At the AM05 level, Sc3Se2S2 (space group C2/m, #12) shows an electronic density of states near the Fermi level (within about 0.2 eV) of 0.299 states/eV per atom.
At the PBEsol level, HfTiGe4 (space group Amm2) (+2.4% biaxial strain in the (001) plane) shows an electronic density of states near the Fermi level (within about 0.2 eV) of 0.361 states/eV per atom, a strain energy of 13.99 meV per atom and a mean in-plane stress (negative in compression) of 5.362 GPa.
At the r2SCAN level, ZrV4Mo (space group F-43m, #216) (remark: doubtful: the average over energy may be far from the value at the Fermi level itself, and can even change the other way) shows an electronic density of states near the Fermi level (within about 0.2 eV) of 1.397 states/eV per atom.
According to LDA, W2TaMo3 (space group P4mm) (on the lattice of Ti2TaMo3) has an electronic density of states near the Fermi level (within about 0.2 eV) of 0.492 states/eV per atom.
According to MS-B86bl, Ti2GaN (space group P63/mmc) has an electronic density of states near the Fermi level (within about 0.2 eV) of 0.394 states/eV per atom.
According to WC, CuRh2Pt (space group I-4m2, #119) has an electronic density of states near the Fermi level (within about 0.2 eV) of 0.967 states/eV per atom and a mean Fermi velocity ⟨vF⟩ of 2.994 10⁵ m/s.
According to optB88-vdW, CaLiScIn (space group F-43m, #216) has an electronic density of states near the Fermi level (within about 0.2 eV) of 0.712 states/eV per atom, a mean Fermi velocity ⟨vF⟩ of 3.029 10⁵ m/s, a modulus of rigidity (Hill average) of 26.46 GPa, a Young's modulus (Voigt–Reuss–Hill average) of 65.47 GPa, an elastic stiffness constant C11 of 61.54 GPa and an elastic stiffness constant C12 of 31.50 GPa.
At the PBEsol level, CsCdSb (space group P4/nmm, #129) (keeping the CsCdAs lattice) shows an electronic density of states near the Fermi level (within about 0.2 eV) of 0.065 states/eV per atom.